Task: estimate the DFT-r2SCAN result for the (021) surface of Tl3VSe4 (Pnma).
Answer: surface energy 0.1 J/m2

Task: estimate the r2SCAN+rVV10 result for a (041)-oriented RbCeCuSe3 surface (Cmcm) (remark: perhaps lowered by a distortion).
Answer: surface energy 0.5 J/m2

Task: estimate the r2SCAN+rVV10 result for a (10-10)-oriented Re2Os surface (P63/mmc).
Answer: surface energy 3.5 J/m2

Task: estimate the r2SCAN+rVV10 result for a (210)-oriented Ga4Te3Se3 surface (P1) (remark: may be polar).
Answer: surface energy 0.5 J/m2

Task: estimate the r2SCAN+rVV10 result for a (0001)-oriented KAgTe surface (P63/mmc).
Answer: surface energy 0.5 J/m2

Task: estimate the DFT-r2SCAN result for a (001)-oriented CsSc2Te4 surface (P2/m).
Answer: surface energy 0.2 J/m2

Task: estimate the DFT-r2SCAN result for the (013) surface of SiO2 (P212121).
Answer: surface energy 2.0 J/m2
Experiment gives SiO2 (phase not stated) a mean surface energy of 0.307 J/m² (silica).

Q: What does r2SCAN+rVV10 give for a (10-11)-oriented CsCu3Se3 surface (P63/mcm)?
A: The surface energy is 0.1 J/m2.

Task: estimate the r2SCAN+rVV10 result for a (011)-oriented Rb4Pd2PoSe2S surface (Pmm2).
Answer: surface energy 0.4 J/m2

Q: What does DFT-r2SCAN give for a (10-17)-oriented Sc6AlB10S2 surface (P-6m2)?
A: The surface energy is 1.7 J/m2.

Q: What does DFT-r2SCAN give for the (01-1) surface of Ba4Bi2Cd2O10(O2) (P1)?
A: The surface energy is 0.7 J/m2.

Task: estimate the DFT-r2SCAN result for the (110) surface of Sr2OCl2 (Ibam).
Answer: surface energy 0.5 J/m2

Task: estimate the r2SCAN+rVV10 result for a (0001)-oriented AgBi4Te2 surface (R3m).
Answer: surface energy 0.3 J/m2

Task: estimate the DFT-r2SCAN result for a (110)-oriented Mg2Ti3O8 surface (P-1).
Answer: surface energy 1.0 J/m2

Task: estimate the DFT-r2SCAN result for a (131)-oriented ScGe2 surface (Cmcm).
Answer: surface energy 1.1 J/m2

Task: estimate the DFT-r2SCAN result for the (001) surface of Sc4SbSeI4 (P2/m).
Answer: surface energy 0.0 J/m2